Task: estimate the r2SCAN+SOC result for the Ca-Ag-Zn compound CaAgZn2 in R3m.
Answer: volume 21.2 Å³ per atom

Q: What does HSE06 hybrid DFT give for Na3Li2InO4 (sodium lithium indium oxide) in C2?
A: The mean electron mass is 0.44 electron masses.